At the DFT-HSE06 level, wurtzite-type Al0.67Sc0.33N substituted with magnesium on 12.5% of the cation sites and compensating nitrogen vacancies on 4.17% of the nitrogen sites (cell and ions relaxed to zero stress, single Al26Sc16Mg6N46 SQS cell) (remark: not checked against measurements) shows a lattice parameter a of 3.333 Å and a lattice parameter c of 4.901 Å. At the DFT-HSE06 level, wurtzite GaN with Be on 18.8% of the cation sites and compensating vacancies on 6.25% of the N sites (stress-free, one quasi-random Ga39Be9N45 cell) (remark: not checked against measurements) shows a lattice parameter a of 3.147 Å and a lattice parameter c of 5.101 Å. According to DFT-r2SCAN, Sr-doped polar orthorhombic Hf0.5Zr0.5O2 (Pca2₁) with Sr on 6.25% of cation sites and charge-compensating vacancies on 3.12% of O sites ((111) film, biaxial strain ε = 0%, one quasi-random cation arrangement in a Hf15Zr15Sr2O62 cell) (remark: not checked against measurements) has a lattice parameter a of 5.287 Å, a lattice parameter b of 5.060 Å and a lattice parameter c of 5.130 Å. According to r2SCAN+rVV10, the 180° domain wall on (10-10) in wurtzite Al0.917Lu0.083N (the zigzag inversion boundary IDB*, one random arrangement of 216 sites) has a single-domain lattice constant a of 3.154 Å and a monodomain lattice parameter c of 5.019 Å. At the DFT-PBEsol level, rutile TiO2 with 2 Y_Ti and 1 V_O per 8-f.u. cell (lowest-energy arrangement considered, (101) film with in-plane lattice parameters fixed to those of IrO2, SG P1, axes as in ideal rutile) (remark: not checked against measurements; the rutile cell is partly reconstructed) shows a lattice parameter a of 4.663 Å, a b of 4.481 Å, a c of 3.211 Å, a unit-cell volume per formula unit (V/Z) of 33.19 Å^3 and a greatest deviation of any interaxial angle from 90° of 7.4 °. At the DFT-r2SCAN level, polar orthorhombic (Pca21) ZrO2 with Gd on 6.25% of the cation sites and compensating vacancies on 1.56% of the O sites ((111) film at 0% biaxial strain, one quasi-random Zr30Gd2O63 cell) (remark: not checked against measurements) shows a lattice parameter a of 5.288 Å, a lattice parameter b of 5.098 Å and a lattice parameter c of 5.150 Å. At the DFT-r2SCAN level, planar-constrained hexagonal h-Al0.83Sc0.17N with 12.5% of the cations replaced by Y (cell and ions relaxed to zero stress, single Al34Sc8Y6N48 SQS cell) (remark: not checked against measurements) shows a lattice parameter a of 3.452 Å and a lattice parameter c of 4.362 Å. According to DFT (LDA), lutetium-doped wurtzite GaN (8.33% of cation sites) ((0001) film, biaxial strain ε = -1%, one quasi-random cation arrangement in a Ga44Lu4N48 cell) (remark: not checked against measurements) has a lattice parameter a of 3.163 Å and a lattice parameter c of 5.202 Å.